DFT results

## triclinic C<sub>12</sub>H<sub>8</sub>Br<sub>2</sub>CuN<sub>2</sub>O<sub>5</sub> (space group P-1)
hybrid DFT (HSE06) results
calculated bandgap: 3.85 eV

## monoclinic CaCuTeO<sub>5</sub> (space group C2/c)
DFT (r2SCAN) results
calculated bandgap: 1.10 eV

## In2Nb6VCl18 (space group R-3)
hybrid DFT (HSE06) results
calculated bandgap: 1.15 eV

## triclinic C<sub>24</sub>H<sub>34</sub>N<sub>2</sub>O<sub>10</sub> (space group P-1)
r²SCAN+rVV10 results
calculated bandgap: 3.09 eV